Computed values

AlTiN$_{2}$ (I4$_{1}$/amd), $\mathrm{P_{i}}$ migration, at rest P takes a site of N and pushes that atom out, in the fastest direction, within the (001) plane, under 1 bar each of PH3 and H2, as if the solution stayed dilute and no compound formed
functional: RPBE + harmonic transition-state theory on rescaled r2SCAN geometries and vibrations
remark: not checked against measurements; the small cell strains the interstitial, raising its energy; the small cell strains the saddle, raising its energy; one saddle of the network is mostly a move of host atoms, with an assumed prefactor
common logarithm of the permeability coefficient in atoms per metre per second at 100 °C: -97.0
common logarithm of the permeability coefficient in atoms per metre per second at 400 °C: -43.6
common logarithm of the permeability coefficient in atoms per metre per second at 800 °C: -18.8

rhodium aluminide (Pm-3m), $\mathrm{P_{i}}$ migration, under 1 bar of P2, as if the solution stayed dilute and no compound formed
functional: RPBE + harmonic transition-state theory on rescaled r2SCAN geometries and vibrations
remark: not checked against measurements; the small cell strains the interstitial, raising its energy; the small cell strains the saddle, raising its energy
common logarithm of the permeability coefficient in atoms per metre per second at 100 °C: -50.2
common logarithm of the permeability coefficient in atoms per metre per second at 400 °C: -19.9
common logarithm of the permeability coefficient in atoms per metre per second at 800 °C: -5.8

trimolybdenum silicide (Pm-3n), $\mathrm{Cl_{i}}$ migration, under 1 bar each of HCl and H2, as if the solution stayed dilute and no compound formed
functional: r2SCAN + harmonic transition-state theory
remark: not checked against measurements; one hop wasn't confirmed by a DFT saddle, so a barrier may be higher
common logarithm of the permeability coefficient in atoms per metre per second at 100 °C: -103.4
common logarithm of the permeability coefficient in atoms per metre per second at 400 °C: -49.8
common logarithm of the permeability coefficient in atoms per metre per second at 800 °C: -24.9

titanium trialuminide (I4/mmm), $\mathrm{Ar_{i}}$ migration, at rest Ar takes a site of Al and pushes that atom out, in the fastest direction, within the (001) plane, under 1 bar of Ar, as if the solution stayed dilute and no compound formed
functional: r2SCAN+rVV10 + harmonic transition-state theory on rescaled r2SCAN geometries and vibrations
remark: not checked against measurements; the lowest interstitial has a host atom off its site, which may take a high barrier to reach; in the undisturbed crystal it would dissolve less, bind to vacancies much more strongly and perhaps move faster; one saddle of the network is mostly a move of host atoms, with an assumed prefactor; reaching this path from the most stable site may cost more
common logarithm of the permeability coefficient in atoms per metre per second at 100 °C: -115.3
common logarithm of the permeability coefficient in atoms per metre per second at 400 °C: -56.9
common logarithm of the permeability coefficient in atoms per metre per second at 800 °C: -29.8

tantalum (P4$_{2}$/mnm), $\mathrm{S_{i}}$ migration, in the fastest direction, along [001], under 1 bar each of H2S and H2, as if the solution stayed dilute and no compound formed
functional: r2SCAN+rVV10 + harmonic transition-state theory on rescaled r2SCAN geometries and vibrations
remark: not checked against measurements; beyond the dilute limit, so only a formal value
common logarithm of the permeability coefficient in atoms per metre per second at 100 °C: 13.0
common logarithm of the permeability coefficient in atoms per metre per second at 400 °C: 15.7
common logarithm of the permeability coefficient in atoms per metre per second at 800 °C: 17.0

iridium monosilicide (Pnma), $\mathrm{P_{i}}$ migration, at rest P takes a site of Si and pushes that atom out, in the fastest direction, along [010], under 1 bar of P2, as if the solution stayed dilute and no compound formed
functional: r2SCAN+rVV10 + harmonic transition-state theory on rescaled r2SCAN geometries and vibrations
remark: not checked against measurements; the lowest interstitial has a host atom off its site, which may take a high barrier to reach; in the undisturbed crystal it would dissolve less, bind to vacancies more strongly and perhaps move faster; one saddle of the network is mostly a move of host atoms, with an assumed prefactor; one hop wasn't confirmed by a DFT saddle, so a barrier may be higher
common logarithm of the permeability coefficient in atoms per metre per second at 100 °C: -12.9
common logarithm of the permeability coefficient in atoms per metre per second at 400 °C: 0.5
common logarithm of the permeability coefficient in atoms per metre per second at 800 °C: 6.7

platinum dialuminide (Fm-3m), $\mathrm{I_{i}}$ migration, at rest I takes a site of Pt and pushes that atom out, under 1 bar each of HI and H2, as if the solution stayed dilute and no compound formed
functional: r2SCAN+rVV10 + harmonic transition-state theory on rescaled r2SCAN geometries and vibrations
remark: not checked against measurements; the lowest interstitial has a host atom off its site, which may take a high barrier to reach; in the undisturbed crystal it would dissolve less, bind to vacancies much more strongly and perhaps move faster
common logarithm of the permeability coefficient in atoms per metre per second at 100 °C: -46.1
common logarithm of the permeability coefficient in atoms per metre per second at 400 °C: -17.6
common logarithm of the permeability coefficient in atoms per metre per second at 800 °C: -4.3

niobium (Im-3m), $\mathrm{F_{i}}$ migration, under 1 bar each of HF and H2, as if the solution stayed dilute and no compound formed
functional: r2SCAN + harmonic transition-state theory
remark: not checked against measurements
common logarithm of the permeability coefficient in atoms per metre per second at 100 °C: 4.1
common logarithm of the permeability coefficient in atoms per metre per second at 400 °C: 10.1
common logarithm of the permeability coefficient in atoms per metre per second at 800 °C: 13.0